Computed values

ordered Sc0.5Ga0.5N in P4/mmm, under biaxial strain of +1% in the (100) plane / HSEsol / calculated smallest direct gap: 0.975 eV
RuNiCl6, sheet, in-plane εxx = εyy = -1% / LDA / calculated smallest direct gap: 0.438 eV
10H-ZnS in P63mc, -1.5% uniaxial strain along [11-20] / GLLB-SC / calculated smallest direct gap: 3.613 eV [measured: unstrained ZnS (zincblende, F-43m): band gap 3.68 eV (300 K)]
Ga5AlN6 in P3m1, under biaxial strain of +1.6% in the (0001) plane / HSE06@PBE / calculated smallest direct gap: 3.288 eV
orthorhombic-II HfO2, at 1.5 gigapascals / PBE0@PBE / calculated smallest direct gap: 5.848 eV [measured: HfO2 (phase not stated) at ambient pressure: smallest direct gap 5.9 eV]
rutile SnO2 in P42/mnm, +1.2% shear strain between [001] and [100] / HSE06@PBE / calculated smallest direct gap: 2.724 eV [measured: unstrained SnO2 (P42/mnm): band gap 3.47 eV (298 K)]
LaAgW2O8 in C2/m / PW91 / calculated smallest direct gap: 2.949 eV
Ca2SnZrO6 in Fm-3m / LDA (VWN) / calculated smallest direct gap: 3.654 eV